DFT results

dehydrated a-SiO2 (1.4 free OH nm⁻², strained and exposed Si), reaction O-H* + B2H6 → O-B2H5* + H2, 1.45 nm² supercell, gas pressure 10 Pa
functional: transition-state theory on r²SCAN+rVV10
remark: this method missed its lab check on sticking probabilities; one patch of a glass that a learned potential made; other bonds change too; the slab has a lower form; with estimated vibrations
log10 of the prefactor of the reaction from the adsorbed state in s⁻¹ (250 °C): 11.1
log10 of the rate constant of the reaction from the adsorbed state in s⁻¹ (250 °C): 0.9

amorphous Si3N4 film surface with NH2 and NH site densities of 4.3 and 4.3 nm⁻², respectively, reaction Ru(C6H6)(chd) → Ru(C6H6)* + chd (Ru(C6H6)(chd) = (benzene)(1,3-cyclohexadiene)ruthenium) at a full inhibitor layer of acetic acid (bound by AcOH + NH2* → C2H3O2* + NH3; 4.3 per nm²), 1.16 nm² supercell, gas pressure 10 Pa
functional: transition-state theory on r²SCAN+rVV10
remark: not checked against measurements; from a constrained structure, not a true saddle; its edge-sharing tetrahedra may be unusually reactive; one patch of a glass that a learned potential made; the constraint may raise the top; the slab has a lower form; the true top may be higher; with estimated vibrations
log10 of the prefactor of the reaction from the adsorbed state in s⁻¹ (250 °C): 13.3
log10 of the rate constant of the reaction from the adsorbed state in s⁻¹ (250 °C): -23.5

bare Ru(0001), reaction Hf(NMe2)4 → C8H23HfN4* + H* (by C-H scission; Hf(NMe2)4 = tetrakis(dimethylamido)hafnium) at a full inhibitor layer of butylphosphonic acid (bound by BuPO3H2 → PC4H10O3* + ½ H2; 5.7 per nm²), less one molecule per cell,, 1.57 nm² cell, gas at 10 Pa
functional: transition-state theory on r²SCAN+rVV10
remark: not checked against measurements; from a constrained structure, not a true saddle; the reference layer relaxed to a lower form; with estimated vibrations
log10 of the prefactor of the reaction from the adsorbed state in s⁻¹ (250 °C): 8.6
log10 of the rate constant of the reaction from the adsorbed state in s⁻¹ (250 °C): -28.2

clean tungsten (110) surface, reaction HfCl4 → HfCl4* (between the inhibitors) at a full inhibitor layer of diethyl disulfide (bound by Et2S2 → 2 C2H5S*; 2.7 per nm²), less one molecule per cell,, 1.48 nm² supercell, gas pressure 10 Pa
functional: transition-state theory on r²SCAN+rVV10
remark: not checked against measurements; from a constrained structure, not a true saddle; the inhibitors move aside, over an unknown barrier; the top may be a constrained point on the way into the layer; with estimated vibrations
log10 of the prefactor of the reaction from the adsorbed state in s⁻¹ (250 °C): 12.1
log10 of the rate constant of the reaction from the adsorbed state in s⁻¹ (250 °C): 12.0

OH-terminated amorphous Al2O3 (7.2 OH nm⁻²), reaction Ru(tmm)(CO)3 → Ru(tmm)(CO)2* + CO (Ru(tmm)(CO)3 = tricarbonyl(trimethylenemethane)ruthenium) at a full inhibitor layer of bis(dimethylamino)dimethylsilane (bound by SiMe2(NMe2)2 + H* → SiC4H12N* + C2H7N; 1.8 per nm²), 1.11 nm² supercell, gas pressure 10 Pa
functional: transition-state theory on r²SCAN+rVV10
remark: not checked against measurements; from a constrained structure, not a true saddle; one patch of a glass that a learned potential made; the slab has a lower form; with estimated vibrations
log10 of the prefactor of the reaction from the adsorbed state in s⁻¹ (250 °C): 13.4
log10 of the rate constant of the reaction from the adsorbed state in s⁻¹ (250 °C): -10.1